Computed values

| Compound | Space group | Case | Method | Remark | Result |
|---|---|---|---|---|---|
| 1T-NbS2 | P-3m1 | -0.5% uniaxial strain along [0001] | GFN1-xTB (tight binding) | doubtful: it relaxed to a cell whose proportions differ from the given one's by over 8% | volume 15.3 Å³/atom |
| Ge₂O₃ | R-3, rhombohedral | - | EV93 | - | mean electron effective mass 1.45 m_e |
| Ag₂BiSbO₄ | C2, monoclinic | same cell size and shape as K₂BiSbO₄ | HSE06 | - | mean electron effective mass 0.68 m_e |
| Mg₃Pt₃Zn₂ | Immm, orthorhombic | - | SevenNet-0 (machine-learned potential) | - | bulk modulus 118 GPa |
| MgHf₃Pt₂ | P4/mmm, tetragonal | - | MS-PBEl | - | density of states within about 0.2 eV of the Fermi level 0.749 states/eV per atom |
| CsMnNiCl6 | P312 | - | r²SCAN | - | density of states within about 0.2 eV of the Fermi level 0.537 states/eV per atom; spin polarisation near the Fermi level 100 %; largest spin moment on one atom 3.863 μB |
| La₃FeAl₂O₉ | Cmmm, orthorhombic | -1.6% [010] uniaxial strain | r²SCAN | - | lattice constant a 5.424 Å; lattice constant b 15.98 Å; lattice constant c 3.856 Å; density 6.661 g/cm³; mean distance to the nearest neighbour 2.034 Å; shortest distance from La to its first shell of neighbours 2.602 Å |
| Ga₄Se₃S | P6₃mc, hexagonal | -2.4% [1-100] uniaxial strain | EV93 | - | computed band gap 1.61 eV |